Calculated properties

Crystal  Space group  System  Method  Remark  Result
AsIn2N  R3m, #160  (0001) in-plane biaxial strain of +1.6%, no out-of-plane cell relaxation  PBE  -  mean NN distance 2.363 Å; smallest first-neighbour distance of arsenic 2.586 Å; maximum first-shell As–neighbour separation r_max 2.714 Å
CGe7Si8  C2, #5  -  AM05  -  electron band mass 0.28 m_e
C2Ge4Si3Sn3  Pmm2, #25  -  PBE  -  calculated bandgap energy 0.0 eV
Fe3Y  R-3m, #166  (0001) in-plane biaxial strain of +2%  PET-OMat-S (machine-learned potential)  -  strain energy per atom 6.061 meV per atom; avg. in-plane stress (+ = tension) 3.197 GPa
CoGeNiSi  Pmm2, #25  (100) in-plane biaxial strain of -3%, no out-of-plane cell relaxation  r2SCAN  doubtful  strain energy per atom 32.30 meV per atom
WS2  -  sheet  PBE  -  calculated bandgap energy 1.8 eV
CoPt2NiGe4  Pm  -  PET-OMat-S (machine-learned potential)  -  volume per atom 15 Å^3/atom
Ba2Cu3LaO7  Pmmm, #47  pressure: 10 GPa  r2SCAN+D4  -  average DOS within approximately ±0.4 eV of the Fermi level 0.255 states/eV per atom
SiGe  P3m1  +1.6% biaxial strain in the (0001) plane, other dimensions held  PBE  -  strain energy per atom 6.588 meV per atom; avg. in-plane stress (+ = tension) 2.907 GPa
Ag3In3SnSb  Pmm2  -  PBEsol  -  volume per atom 23 Å^3/atom
Ge2S5Y2  -  2D sheet  LDA  -  calculated smallest valence-to-conduction band gap at the same k-point 1.015 eV
CGe3Si4  P-43m, #215  -1.5% [111] uniaxial strain, lateral dimensions fixed  GFN1-xTB (tight binding)  -  calculated bandgap energy 0.0 eV